Calculated properties

am-SiO2 with a surface concentration of 4.1 Si-CH3 moieties per nm², O atom (in a molecule with no bond to the surface; bonded to C and Si; one of 3 alike) of intact adsorbed Si(nPr)(OMe)3, coverage = 0.69/nm2 / r2SCAN ΔSCF on r2SCAN+rVV10 geometries (remark: not checked against measurements; one small patch, and a learned potential made the glass) / core-level O 1s binding-energy shift (relative to O bonded to C and Si in gaseous Si(nPr)(OMe)3) -0.62 eV / initial-state part of the O 1s shift (relative to O bonded to C and Si in gaseous Si(nPr)(OMe)3) -0.04 eV / final-state (screening) part of the O 1s shift (relative to O bonded to C and Si in gaseous Si(nPr)(OMe)3) -0.58 eV
SnO2 (P42/mnm) doped on the Sn site at an atomic ratio Sb/(Sb + Sn) = 3.12% (8.6×10²⁰ cm⁻³), non-SOC calculation, ordered array of neutral impurities, host at its undoped r2SCAN lattice constants / r2SCAN (remark: not checked against measurements) / penetration of the Fermi level into the conduction band 1.102 eV
hydroxylated (-111) surface of monoclinic HfO2, with 2.3 terminal OH, 2.3 bridging OH and 2.3 H2O per nm², etch step *Hf + *OH + HF(g) + HF(g) → *Hf-F + HF(g) + H2O(g) (HF turning OH into H2O, with a second HF as the proton's relay), A = 1.31 nm² per surface cell / ωB97M-V//r2SCAN+rVV10 (remark: not checked against measurements; a barrierless path may exist; a higher saddle may lie on the way; a lower path may exist; the product is barely a minimum; the saddle covers only a later part of the step; the saddle covers only part of the step) / barrier for the reverse step, starting from the adsorbed products 0.02 eV
TaSi2 (P6222), Zn migration by the vacancy mechanism, on Si's site, paired with a vacancy of Si / RPBE on r2SCAN geometries (remark: not checked against measurements; activation energies built on it missed their lab check) / in-plane migration barrier, (001) plane 0.73 eV / upper bound on the migration barrier for three-dimensional diffusion 0.77 eV / E_saddle,max (solute hops) − E_min (solute–vacancy pair) 0.73 eV
isolated neutral Be–Tl atom pair, pair energy minus the sum of the isolated-atom energies, lowest state found / scalar-relativistic Hartree-Fock (remark: not checked against measurements; lacks spin-orbit coupling, which matters here) / V(r = 2.2 Å) 0.445 eV / V(r = 2.4 Å) 0.125 eV
reaction Ru(MeCp)2(g) + 17 CH3CH2OH(g) → Ru(s) + 17 CH3CHO(g) + 12 CH4(g) / ωB97M-V with measured sublimation enthalpies (remark: this method missed its lab check) / ΔH_rxn(298 K) 1.13 eV
C (Fd-3m), in uniaxial strain normal to (100), lateral lattice held / RPBE (remark: past the first instability in r2SCAN) / true tensile stress at 33% strain 208.1 GPa / true tensile stress at 36% strain 214.2 GPa / true tensile stress at 39% strain 214.6 GPa / true tensile stress at 42% strain 211.6 GPa / true tensile stress at 45% strain 204.5 GPa
a-WO3 surface (4.1 OH nm⁻²) representing the native oxide of tungsten, reaction O-H* + MoO2Cl2 → O-MoO2Cl* + HCl at a full inhibitor layer of (dimethylamino)trimethylsilane (bound by SiMe3(NMe2) + H* → SiC3H9* + C2H7N; 2.7 per nm²), slab cell with a surface area of 1.46 nm² / HSE06-D3(BJ)//r2SCAN+rVV10 (remark: not checked against measurements; one patch of a glass that a learned potential made) / reaction energy between isolated reactants and isolated products 1.46 eV
Si(OEt)4 adsorbed on a free monolayer of MoS2, molecularly adsorbed at 0.72 per nm² / r2SCAN+rVV10 (remark: not checked against measurements) / energy of adsorption, negative when adsorption is favorable -0.72 eV
cadmium telluride (F-43m, no. 216), (110) APB, offset in-plane from the ideal structure, fixed normal stress giving 3% elongation along the normal, incl. work against it / LDA on r2SCAN geometries (remark: not checked against measurements) / fault energy per unit area 903 mJ/m²
Ru2Si (Pnma, no. 62), ruthenium vacancy, Ru site, Wyckoff 4c, nearest neighbor Si, d_NN = 2.44 Å / LAK + defect scattering theory (remark: not checked against measurements) / Tr(Δρ_0)/(3c) (c → 0) 48.5 μΩ cm per at.%
Rh6LaGe4 (P-6m2, no. 187), at the r2SCAN equilibrium geometry / PBEsol + Boltzmann transport with a constant mean free path (remark: not checked against measurements) / Δρ_⊥/ρ_0 (orbital, averaged over three axes, Bλ = 100 T·nm) 1.3 % / Δρ_⊥/ρ_0 (orbital, averaged over three axes, Bλ = 1000 T·nm) 36 % / longitudinal Lorentz-force magnetoresistance Δρ/ρ_0 (three-axis mean, B × mean free path = 100 T nm) 0.35 % / longitudinal Lorentz-force magnetoresistance Δρ/ρ_0 (three-axis mean, B × mean free path = 1000 T nm) 8.9 %